HISS run on m-HfO2, substitutional Na impurity at the Hf site (NaHf), N↑ − N↓ equivalent to 0 μB at q = -1 and 1 μB at q = -2 (remark: one charge is never the lowest (negative U); the carrier changes its orbital on the way; one vibration describes it poorly; the host also self-traps holes; from an extrapolated curve; such barriers missed their lab check, and real ones can be far lower) finished: Marcus-theory energy barrier to hole capture, initial charge -2 = 0.25 eV
r2SCAN meta-GGA run on β-Si3N4 in P63/m, interstitial N, net spin 1 μB at charge 0 and 0 μB at charge -1, in a metastable form at charge 0 (remark: from an extrapolated curve; such barriers missed their lab check, and real ones can be far lower) finished: ΔE_b for e⁻ capture (Marcus), initial charge state 0 = 0.98 eV, classical hole capture barrier at charge -1 from the configuration coordinate diagram = 0.00 eV, Marcus-theory energy barrier to hole capture, initial charge -1 = 0.01 eV